Relaxed structures from a DFT study of the etch step (*O)3Si(OSi(CH3)3) + HF(g) + NH3(g) → (*O)3SiF + NH3(g) + Si(CH3)3(OH)(g) (HF replacing OSi(CH3)3, with NH3 as the proton's relay) on amorphous SiO2 with 2.1 OSiMe3 and 2.1 OH per nm²

They can include metastable forms, forms that only their symmetry keeps from distorting, and reference structures, such as a clean host or a free molecule. Many lattices were held, and may come from another functional. Learned potentials proposed many of the starting structures, and made any amorphous part.

A slab (6 C, 1 F, 27 H, 59 O and 31 Si atoms), relaxed in r2SCAN+rVV10 with the first 34 atoms held:
124
Lattice="12.0481 0 0 -0.1842 12.0409 0 0 0 30" pbc="T T F"
H 6.495 8.504 6
H 1.397 2.37 6.221
H 5.891 4.253 6.189
H 11.44 11.547 6.235
O 0.269 11.591 6.618
O 0.771 2.226 6.933
O 8.161 3.645 7.092
H 10.633 4.226 7.212
Si 6.606 3.958 7.436
Si 6.571 8.685 7.449
Si 0.771 0.764 7.654
O 7.192 10.182 7.744
H 2.94 4.14 7.884
Si 9.444 3.98 8.027
O 5.941 2.668 8.148
O 7.549 7.546 8.092
O 5.076 8.57 8.086
O 2.237 0.405 8.21
O 6.488 5.182 8.481
O 9.145 0.083 8.704
O 11.695 0.874 8.784
O 9.067 5.368 8.81
O 3.884 10.753 8.875
O 9.703 2.679 8.951
Si 7.654 6.183 8.968
Si 7.948 10.878 9.001
Si 3.326 0.06 9.346
Si 10.2 1.178 9.301
Si 4.285 9.267 9.312
O 8.806 9.659 9.647
O 2.968 8.441 9.835
O 6.863 11.426 10.101
O 5.329 9.28 10.562
O 2.308 11.819 10.685
Si 3.016 4.297 9.33
O 3.009 5.893 9.458
O 4.471 1.164 9.659
Si 5.364 2.515 9.668
O 4.387 3.75 9.99
O 1.809 3.593 10.156
O 7.318 6.436 10.53
Si 2.852 7.02 10.574
O 6.529 2.611 10.807
O 10.339 1.092 10.904
Si 9.203 9.473 11.213
O 1.408 6.79 11.282
O 11.733 3.272 11.543
O 10.682 10.017 11.489
O 4.139 7.025 11.575
Si 1.301 3.316 11.673
O 9.012 7.962 11.718
Si 7.104 11.48 11.703
O 9.036 3.175 11.762
Si 10.451 2.366 11.913
Si 4.967 8.397 11.912
Si 7.608 2.432 12.007
Si 7.667 7.079 11.967
Si 2.011 0.29 12.142
O 7.943 0.852 12.079
O 8.178 10.354 12.105
O 1.965 1.924 12.22
O 0.328 11.813 12.38
O 6.412 7.988 12.503
O 1.696 4.579 12.646
O 5.851 11.27 12.702
Si 1.174 6.126 12.751
Si 11.405 10.61 12.809
O 3.962 9.246 12.851
O 7.968 6.01 13.125
O 11.708 6.144 13.348
O 2.77 11.627 13.267
O 10.71 1.844 13.404
O 0.215 9.354 13.361
O 7.123 2.775 13.518
O 1.946 7.195 13.72
O 10.317 11.257 13.851
Si 3.366 10.274 13.952
Si 1.15 8.48 14.361
H 7.992 10.287 14.376
Si 5.96 11.225 14.35
Si 10.317 0.728 14.497
Si 8.289 6.253 14.718
O 9.703 7.075 14.8
O 7.147 10.231 14.842
O 6.24 0.693 14.886
O 8.779 1.057 14.916
Si 7.364 1.848 14.852
Si 11.225 6.591 14.853
O 2.269 9.516 14.884
O 4.574 10.663 14.939
H 4.186 2.859 15.024
H 4.768 4.531 15.104
H 6.988 8.036 15.21
O 7.116 7.104 15.434
O 0.118 7.806 15.416
O 8.588 4.877 15.465
C 4.422 3.683 15.705
O 11.288 0.855 15.752
H 7.943 4.215 15.766
F 11.444 5.368 15.818
O 7.113 2.784 16.141
H 3.489 3.985 16.191
H 11.095 9.946 16.737
Si 5.693 3.193 16.971
H 1.592 11.689 16.983
H 9.518 10.625 17.157
Si 11.469 0.316 17.313
H 4.85 0.888 17.298
C 10.583 10.635 17.415
H 1.655 1.342 17.48
H 6.481 5.486 17.47
C 1.248 0.34 17.646
C 5.153 1.712 17.951
C 6.167 4.618 18.056
H 9.474 1.497 18.157
H 10.911 2.513 18.293
C 10.539 1.491 18.412
H 10.677 10.228 18.426
H 5.955 1.353 18.602
H 4.297 1.963 18.586
H 1.476 0.05 18.676
H 6.986 4.346 18.729
H 5.317 4.925 18.673
H 10.629 1.218 19.468

A slab (6 C, 1 F, 27 H, 59 O and 31 Si atoms), relaxed in r2SCAN+rVV10 with the first 34 atoms held:
124
Lattice="12.0481 0 0 -0.1842 12.0409 0 0 0 30" pbc="T T F"
H 6.495 8.504 6
H 1.397 2.37 6.221
H 5.891 4.253 6.189
H 11.44 11.547 6.235
O 0.269 11.591 6.618
O 0.771 2.226 6.933
O 8.161 3.645 7.092
H 10.633 4.226 7.212
Si 6.606 3.958 7.436
Si 6.571 8.685 7.449
Si 0.771 0.764 7.654
O 7.192 10.182 7.744
H 2.94 4.14 7.884
Si 9.444 3.98 8.027
O 5.941 2.668 8.148
O 7.549 7.546 8.092
O 5.076 8.57 8.086
O 2.237 0.405 8.21
O 6.488 5.182 8.481
O 9.145 0.083 8.704
O 11.695 0.874 8.784
O 9.067 5.368 8.81
O 3.884 10.753 8.875
O 9.703 2.679 8.951
Si 7.654 6.183 8.968
Si 7.948 10.878 9.001
Si 3.326 0.06 9.346
Si 10.2 1.178 9.301
Si 4.285 9.267 9.312
O 8.806 9.659 9.647
O 2.968 8.441 9.835
O 6.863 11.426 10.101
O 5.329 9.28 10.562
O 2.308 11.819 10.685
Si 3.023 4.29 9.322
O 3.033 5.888 9.441
O 4.474 1.162 9.662
Si 5.365 2.515 9.664
O 4.387 3.746 9.994
O 1.811 3.573 10.128
O 7.34 6.42 10.541
Si 2.861 7.012 10.554
O 6.542 2.632 10.786
O 10.349 1.093 10.905
O 1.407 6.767 11.234
Si 9.176 9.491 11.223
O 10.648 10.051 11.501
O 11.758 3.259 11.552
O 4.132 7.024 11.573
O 9.063 3.192 11.736
Si 1.327 3.291 11.651
O 9.023 7.972 11.706
Si 7.085 11.505 11.708
Si 10.465 2.366 11.911
Si 4.978 8.385 11.914
Si 7.629 2.459 11.975
Si 7.698 7.071 11.976
Si 1.99 0.269 12.134
O 7.948 0.877 12.05
O 8.132 10.355 12.111
O 1.98 1.902 12.207
O 0.298 11.823 12.369
O 6.415 7.95 12.503
O 1.757 4.556 12.603
Si 1.183 6.083 12.689
O 5.819 11.372 12.714
Si 11.382 10.619 12.82
O 4.006 9.23 12.892
O 8.058 6.031 13.151
O 11.708 6.024 13.259
O 2.707 11.564 13.259
O 10.698 1.863 13.42
O 0.178 9.355 13.372
O 7.156 2.845 13.48
O 1.898 7.164 13.684
O 10.327 11.271 13.884
Si 3.328 10.235 13.967
Si 1.076 8.423 14.346
Si 5.866 11.38 14.367
Si 10.279 0.737 14.503
H 7.96 10.595 14.633
Si 8.313 6.44 14.727
O 8.706 0.992 14.813
Si 7.368 1.922 14.811
O 6.146 0.861 14.893
Si 11.394 6.25 14.853
O 8.273 8.037 14.924
H 7.471 8.577 14.928
O 2.234 9.433 14.877
O 7.055 10.431 14.927
O 4.498 10.756 14.943
H 2.146 1.396 15.027
H 1.2 2.896 14.964
O 9.844 6.046 15.125
O 0.003 7.678 15.33
C 1.638 2.153 15.634
H 7.247 4.714 15.702
F 0.106 5.119 15.661
O 7.267 5.686 15.683
O 11.121 0.88 15.842
O 7.335 2.913 16.078
H 2.408 2.663 16.223
Si 0.364 1.395 16.752
H 1.223 11.195 16.887
H 4.786 1.765 17.357
H 11.286 3.475 17.45
H 7.369 0.131 17.579
C 0.871 11.939 17.609
Si 7.081 2.597 17.717
H 4.783 3.504 17.696
H 8.921 0.942 17.814
C 5.24 2.549 17.972
C 11.753 2.635 17.97
C 7.866 0.955 18.102
H 1.906 0.169 18.242
H 0.121 11.459 18.246
H 7.446 4.953 18.349
H 8.957 4.039 18.41
H 11.012 2.185 18.638
H 0.51 3.041 18.591
C 7.886 3.993 18.63
H 4.987 2.346 19.018
H 7.807 0.746 19.175
H 7.773 3.868 19.712

A slab (9 C, 1 F, 40 H, 1 N, 60 O and 32 Si atoms), relaxed in r2SCAN+rVV10 with the first 34 atoms held:
143
Lattice="12.0481 0 0 -0.1842 12.0409 0 0 0 30" pbc="T T F"
H 6.495 8.504 6
H 1.397 2.37 6.221
H 5.891 4.253 6.189
H 11.44 11.547 6.235
O 0.269 11.591 6.618
O 0.771 2.226 6.933
O 8.161 3.645 7.092
H 10.633 4.226 7.212
Si 6.606 3.958 7.436
Si 6.571 8.685 7.449
Si 0.771 0.764 7.654
O 7.192 10.182 7.744
H 2.94 4.14 7.884
Si 9.444 3.98 8.027
O 5.941 2.668 8.148
O 7.549 7.546 8.092
O 5.076 8.57 8.086
O 2.237 0.405 8.21
O 6.488 5.182 8.481
O 9.145 0.083 8.704
O 11.695 0.874 8.784
O 9.067 5.368 8.81
O 3.884 10.753 8.875
O 9.703 2.679 8.951
Si 7.654 6.183 8.968
Si 7.948 10.878 9.001
Si 3.326 0.06 9.346
Si 10.2 1.178 9.301
Si 4.285 9.267 9.312
O 8.806 9.659 9.647
O 2.968 8.441 9.835
O 6.863 11.426 10.101
O 5.329 9.28 10.562
O 2.308 11.819 10.685
Si 3.017 4.299 9.329
O 3.04 5.894 9.462
O 4.471 1.166 9.659
Si 5.368 2.513 9.668
O 4.383 3.745 10.004
O 1.801 3.613 10.158
O 7.3 6.459 10.514
Si 2.858 7.024 10.571
O 6.529 2.63 10.81
O 10.346 1.093 10.903
Si 9.19 9.465 11.213
O 1.41 6.779 11.26
O 10.676 10.01 11.441
O 11.727 3.27 11.556
O 4.14 7.032 11.584
Si 1.289 3.316 11.669
O 9.016 7.952 11.735
Si 7.096 11.482 11.708
O 9.046 3.158 11.786
Si 10.458 2.344 11.94
Si 4.98 8.406 11.933
O 7.958 0.852 12.044
Si 7.613 2.424 12.006
Si 7.673 7.064 11.962
Si 2.005 0.297 12.133
O 8.158 10.338 12.107
O 1.983 1.939 12.217
O 0.305 11.852 12.311
H 4.75 4.974 12.473
O 6.426 7.97 12.505
O 1.685 4.582 12.652
Si 1.14 6.134 12.728
Si 11.432 10.609 12.735
O 5.845 11.329 12.719
O 3.977 9.271 12.853
O 7.953 5.888 13.01
O 0.314 9.381 13.224
O 11.665 6.172 13.281
O 2.729 11.623 13.268
O 10.773 1.795 13.417
N 4.704 4.689 13.449
O 7.072 2.77 13.501
H 5.468 4.037 13.625
H 3.82 4.207 13.581
O 1.914 7.173 13.72
O 10.351 11.202 13.805
Si 3.363 10.285 13.961
H 4.804 5.799 14.215
Si 1.138 8.499 14.307
H 7.857 10.162 14.268
Si 5.94 11.314 14.379
Si 10.299 0.654 14.462
Si 8.484 5.707 14.545
O 9.227 4.256 14.611
O 8.75 0.987 14.772
Si 11.228 6.565 14.829
F 4.953 6.69 14.817
O 9.643 6.838 14.838
O 6.201 0.786 14.924
Si 7.399 1.879 14.865
O 2.265 9.501 14.876
O 7.145 10.372 14.883
O 4.541 10.745 14.943
H 9.953 4.187 15.244
H 6.435 6.298 15.331
O 0.001 7.906 15.304
H 1.906 3.371 15.537
O 7.281 5.853 15.586
O 11.17 0.731 15.803
O 11.611 5.35 15.812
O 7.359 2.777 16.172
H 0.515 2.555 16.253
H 2.611 6.284 16.252
H 4.348 3.184 16.388
H 10.28 9.738 16.362
C 1.322 3.265 16.458
H 5.004 4.814 16.657
H 8.878 10.706 16.83
H 1.098 10.771 16.847
Si 0.657 4.91 16.999
C 4.876 3.824 17.103
C 9.905 10.445 17.108
H 1.98 2.827 17.214
C 2 6.184 17.156
Si 10.998 11.941 17.253
H 1.591 7.167 17.403
H 1.55 0.301 17.607
Si 6.502 3.054 17.567
C 0.711 11.465 17.599
H 5.593 0.759 17.782
H 4.228 3.929 17.98
H 2.679 5.898 17.965
H 7.776 5.092 18.073
H 9.859 9.914 18.065
H 9.584 1.516 18.209
C 6.213 1.413 18.403
H 10.835 4.17 18.442
C 10.535 1.083 18.535
H 7.154 0.89 18.602
C 7.537 4.176 18.621
C 11.723 4.795 18.574
H 0.799 10.975 18.574
H 11.237 1.905 18.704
H 8.472 3.691 18.918
H 11.384 5.786 18.892
H 5.701 1.545 19.362
H 0.266 4.368 19.391
H 10.367 0.586 19.496
H 7.008 4.456 19.537

A slab (9 C, 36 H, 60 O and 32 Si atoms), relaxed in r2SCAN+rVV10 with the first 34 atoms held:
137
Lattice="12.0481 0 0 -0.1842 12.0409 0 0 0 30" pbc="T T F"
H 6.495 8.504 6
H 1.397 2.37 6.221
H 5.891 4.253 6.189
H 11.44 11.547 6.235
O 0.269 11.591 6.618
O 0.771 2.226 6.933
O 8.161 3.645 7.092
H 10.633 4.226 7.212
Si 6.606 3.958 7.436
Si 6.571 8.685 7.449
Si 0.771 0.764 7.654
O 7.192 10.182 7.744
H 2.94 4.14 7.884
Si 9.444 3.98 8.027
O 5.941 2.668 8.148
O 7.549 7.546 8.092
O 5.076 8.57 8.086
O 2.237 0.405 8.21
O 6.488 5.182 8.481
O 9.145 0.083 8.704
O 11.695 0.874 8.784
O 9.067 5.368 8.81
O 3.884 10.753 8.875
O 9.703 2.679 8.951
Si 7.654 6.183 8.968
Si 7.948 10.878 9.001
Si 3.326 0.06 9.346
Si 10.2 1.178 9.301
Si 4.285 9.267 9.312
O 8.806 9.659 9.647
O 2.968 8.441 9.835
O 6.863 11.426 10.101
O 5.329 9.28 10.562
O 2.308 11.819 10.685
Si 3.015 4.298 9.332
O 3.024 5.895 9.464
O 4.473 1.162 9.66
Si 5.366 2.514 9.668
O 4.381 3.743 9.992
O 1.8 3.613 10.162
O 7.302 6.466 10.514
Si 2.858 7.023 10.576
O 6.535 2.624 10.8
O 10.349 1.097 10.904
Si 9.186 9.471 11.215
O 1.415 6.795 11.284
O 10.675 10.006 11.449
O 11.73 3.276 11.568
O 4.134 7.036 11.592
Si 1.297 3.323 11.678
O 9.005 7.963 11.744
Si 7.098 11.495 11.706
O 9.045 3.168 11.786
Si 10.456 2.354 11.936
Si 4.978 8.401 11.922
O 7.961 0.862 12.043
Si 7.605 2.437 12.009
Si 7.667 7.065 11.962
Si 2.003 0.302 12.13
O 8.157 10.349 12.108
O 1.973 1.935 12.22
O 0.308 11.844 12.323
O 6.41 7.95 12.529
O 1.687 4.583 12.662
Si 1.163 6.13 12.745
Si 11.428 10.607 12.742
O 5.848 11.339 12.722
O 3.996 9.26 12.876
O 7.981 5.903 13.018
O 0.303 9.377 13.244
O 11.689 6.175 13.316
O 2.734 11.623 13.262
O 10.759 1.8 13.418
O 7.081 2.775 13.505
O 1.929 7.178 13.745
O 10.345 11.201 13.812
Si 3.367 10.294 13.957
Si 1.143 8.504 14.317
H 7.909 10.26 14.328
Si 5.939 11.319 14.379
Si 10.289 0.659 14.459
Si 8.522 5.718 14.535
O 9.218 4.258 14.644
O 8.74 0.974 14.781
O 9.664 6.854 14.848
O 6.204 0.782 14.939
Si 7.391 1.887 14.855
Si 11.252 6.574 14.855
O 2.274 9.507 14.879
O 7.12 10.333 14.879
O 4.545 10.741 14.948
H 9.932 4.184 15.29
O 0.023 7.912 15.336
H 1.918 3.389 15.564
O 7.308 5.88 15.6
H 6.862 6.732 15.619
O 11.163 0.735 15.802
O 11.601 5.364 15.858
O 7.369 2.774 16.177
H 0.518 2.561 16.25
H 2.569 6.285 16.267
H 10.243 9.749 16.36
H 4.353 3.223 16.474
C 1.322 3.267 16.475
H 5.074 4.815 16.744
H 1.076 10.754 16.834
H 8.855 10.728 16.853
Si 0.651 4.902 17.033
C 9.883 10.456 17.115
H 1.969 2.819 17.234
C 4.919 3.829 17.188
C 1.995 6.178 17.193
Si 10.99 11.945 17.248
H 1.593 7.158 17.463
H 1.546 0.275 17.604
Si 6.541 3.019 17.589
C 0.697 11.447 17.591
H 5.624 0.728 17.783
H 2.697 5.876 17.976
H 4.302 3.947 18.085
H 7.873 5.023 18.11
H 9.85 9.922 18.071
H 9.598 1.531 18.211
C 6.257 1.368 18.406
C 10.546 1.09 18.535
H 10.842 4.161 18.49
H 7.198 0.838 18.582
C 11.73 4.786 18.616
H 0.778 10.95 18.563
H 11.257 1.904 18.698
C 7.607 4.11 18.65
H 8.529 3.603 18.948
H 11.392 5.777 18.935
H 5.761 1.488 19.375
H 0.279 4.361 19.428
H 10.376 0.597 19.497
H 7.083 4.4 19.567
